bilayer of H-WSTe (S-W-Te from the bottom) midway between AbA BaB and AbA CbC stacking, sites lettered from the bottom, anions in capitals
functional: r²SCAN+rVV10
remark: not checked against measurements; rough, as the gap is nearly or fully closed
total energy minus that of the AbA BaB stacking sequence: 25.80 meV per unit cell
distance from the top atomic plane of the lower layer to the bottom atomic plane of the upper layer: 3.475 Å
change in electrostatic potential from the bottom vacuum to the top vacuum: 2717.6 mV